Computed values

Task: estimate the PBEsol (partly with r²SCAN force constants) + T-matrix and Boltzmann transport result for Al_Si in 3C-silicon carbide (charge state -1, free-carrier scattering neglected, defect concentration 1 × 10²⁰ cm⁻³) (remark: the same calculation in r2SCAN missed its lab check on dopants that give free carriers; the defect's scattering is probably a little low).
Answer: κ_lat at 300 K with the defect modeled as a pure force-constant perturbation 408 W m⁻¹ K⁻¹